When KNaOsO4 (#82) is calculated with GGA-PBEsol, the static εr is 5. We ran GGA-PBEsol on Na2InAlSe4 (I-4) and found that its static εr is 9. When Zr2Pt2GeSn (#160) (on the lattice of Ti2Pt2GeSn) is calculated with r2SCAN meta-GGA, the static εr is 18. We ran r2SCAN+D3(BJ)-ATM on Mg2GeSiN4 (#82) and found that its static εr is 8. When Na2Ga2O2SSe (#6) (+2% biaxial strain in the (001) plane) is calculated with GGA-PBEsol, the static εr is 8. Experiment gives unstrained TeO2 (P41212) a static permittivity of 23.4 (single crystal, 298 K). When α-TeO2 (P41212) (+2.4% uniaxial strain along [100], other dimensions held) is calculated with r2SCAN meta-GGA, the static εr is 22. We ran r2SCAN+D3(BJ) on Sc3Y2GaN6 (#156) (on the lattice of Sc3In2GaN6) and found that its static εr is 12. We ran GGA-PBEsol on K3H2F (#164) and found that its static εr is 7. We ran GGA-PBEsol on MgHg2Zn3S6 (#8) (remark: doubtful) and found that its static εr is 11. We ran GGA-PBEsol on CuInSiTe4 (I-4) (remark: doubtful) and found that its static εr is 14. When CaSr4Se3S2 (#8) is calculated with GGA-PBEsol, the static εr is 13. When unstrained SiC (6H, P63mc) is measured, the static permittivity is 10 (300 K). We ran GGA-PBEsol on 27R-carborundum (-1.6% biaxial strain in the (0001) plane) and found that its static εr is 10. When K4SeSO6 (P3m1) (-2% biaxial strain in the (0001) plane) is calculated with r2SCAN meta-GGA, the static εr is 7. In experiments on unstrained BiAlO3 (rhombohedral, R3c), the static permittivity is 94.2 (ceramic, 298 K). We ran r2SCAN meta-GGA on rhombohedral perovskite BiAlO3 (+1.6% biaxial strain in the (11-20) plane) and found that its static εr is 40. Measurements on CsCl (Pm-3m) find a static permittivity of 7.2 (table mostly at 300 K). We ran r2SCAN+D4 on CsCl (P63/mmc) and found that its static εr is 5. We ran GGA-PBEsol on Y2Se2Te (#71) and found that its static εr is 17. When monoclinic Cu2SiS3 (+2.4% uniaxial strain along [001]) is calculated with r2SCAN meta-GGA, the static εr is 10. We ran GGA-PBEsol on InSnF5 (#71) (-1.5% biaxial strain in the (001) plane) and found that its static εr is 10. When YScCu2O4 (P-3m1) is calculated with r2SCAN meta-GGA, the static εr is 13. We ran r2SCAN+D4 on Be4SeO3 (P-43m) and found that its static εr is 12. We ran r2SCAN meta-GGA on ScZnRhO4 (#74) (+1.5% biaxial strain in the (100) plane, other dimensions held) (remark: doubtful) and found that its static εr is 14. We ran GGA-PBEsol on CaCdO2 (#166) and found that its static εr is 17. We ran r2SCAN+D3(BJ)-ATM on Ba3GeO5 (#215) and found that its static εr is 15. When MgIn2SiO6 (#148) is calculated with DFT-LDA, the static εr is 23.